Simulation summary

DFT-r2SCAN predicts that Ga$_{5}$PdSc (P4/mmm) has an E$_{form}$ of -0.50 eV/atom.

PET-MAD-S 1.6+D3(BJ) (machine-learned potential) gives PtHf$_{2}$Se$_{4}$Te$_{2}$ (Cm) an E$_{form}$ of -0.97 eV/atom.

DFT-r2SCAN gives Zn5S2Te3 (I-4m2) an E$_{form}$ of -0.69 eV/atom.

DFT (LDA) predicts that ZnPd$_{2}$Ti (I4/mmm) (remark: doubtful: it includes the strain energy of another functional's geometry) has an E$_{form}$ of -0.65 eV/atom.

r²SCAN+rVV10 gives AlNi$_{2}$Mg (P4/mmm) an E$_{form}$ of -0.40 eV/atom.

LAK predicts that ZnPtLa (P-6m2) (remark: doubtful: it includes the strain energy of another functional's geometry) has an E$_{form}$ of -0.98 eV/atom.

WC predicts that ordered LiSn$_{0.5}$Ge$_{0.5}$SeS (Cm) (remark: doubtful: it includes the strain energy of another functional's geometry) has an E$_{form}$ of -0.74 eV/atom.

optB88-vdW predicts that BaPbI (R-3m) (remark: doubtful: it includes the strain energy of another functional's geometry) has an E$_{form}$ of -1.32 eV/atom.

DFT-HSE06 predicts that In$_{2}$RhAu (P4/mmm) has an E$_{form}$ of -0.34 eV/atom.

DFT-r2SCAN gives CsCuClBr (Cmcm) an E$_{form}$ of -1.37 eV/atom.

PET-OMAD-S (machine-learned potential) predicts that CaSrNBr (P2/m) has an E$_{form}$ of -1.47 eV/atom.

vdW-DF-cx predicts that Cu$_{4}$RhPtMg$_{2}$ (I4/mmm) has an E$_{form}$ of -0.27 eV/atom.